Simulation summary

Zn2SnGeAs4 (space group No. 40) / PBEsol / electronic DOS in a window of about ±0.4 eV centered on the Fermi energy: 0.131 states/eV per atom / total-energy difference E − E(ordered I-4): 31.39 meV/atom
La4Au3Zn (space group Pmm2) / PBEsol / unit-cell edge length a: 3.952 angstrom / unit-cell edge length b: 4.714 angstrom / lattice parameter c: 11.38 angstrom / crystallographic density Dx: 9.494 g/cc / average nearest-neighbour interatomic distance: 3.059 angstrom